DFT results

r2SCAN molecular dynamics predicts that one impact of a neutral 50 eV Ar atom on (100)-oriented Si slab with a 2×1 reconstruction and every dimer atom singly terminated by Cl (incident at 30° from the normal, on a line that passes 1.19 Å from Cl 1.9 Å above the top and 1.03 Å from Si 1.2 Å below the top, slab at 0 K, depths below the host's highest atom, negative above it) (remark: one trajectory, not a mean) has a depth of the projectile (at 0.8 fs) of -5.49 Å, a depth of the projectile (at 5 fs) of -4.93 Å, a depth of the projectile (at 9.2 fs) of -4.36 Å, a depth of the projectile (at 13.5 fs) of -3.81 Å, a depth of the projectile (at 18 fs) of -3.28 Å and a depth of the projectile (at 19 fs) of -3.18 Å.
r2SCAN molecular dynamics gives one impact of a neutral 50 eV Ar atom on Mo(110)-(2×1)-O, 0.5 ML O in threefold hollow sites (75° off-normal incidence, trajectory 1.77 Å from O sitting 1.1 Å above the top and 0.94 Å from O sitting 1.1 Å above the top, 0 K substrate, depths referenced to the uppermost host atom, positive downward, negative above it) (remark: one trajectory, not a mean) a depth of the projectile (at 25.9 fs) of -3.44 Å, a depth of the projectile (at 30.1 fs) of -3.27 Å, a depth of the projectile (at 60 fs) of -2.58 Å, a depth of the projectile (at 71.3 fs) of -2.49 Å, a depth of the projectile (at 86.7 fs) of -2.75 Å and a depth of the projectile (at 122.5 fs) of -3.75 Å.